Compound	Symmetry	Case	Method	Remark	Result
cubic double perovskite Sr2MnTeO6	-	-	r2SCAN	not the ground state; doubtful	hole effective mass (harmonic mean over directions) 0.785 m0
Ag1 Al1 Se4 Si1	I-4	-	r2SCAN	-	ρ 4.453 g/cm^3; nearest-neighbor distance averaged over all atoms 2.356 Å; lattice constant a 5.976 Å; c-axis lattice parameter 9.997 Å; average nearest-neighbor distance at the 2-coordinate Se site 2.345 Å
Br8 Ca1 Sr3	I4/mmm	+1.5% uniaxial strain along [001]	r2SCAN	-	energy difference ΔE with respect to the unstrained lattice 1.404 meV per atom; uniaxial tensile stress (negative in compression) 0.903 GPa
HfZrSe2Te2	P-6m2	-	HSE06	doubtful: it includes the strain energy of another functional's geometry	formation energy per atom -1.1 eV atom⁻¹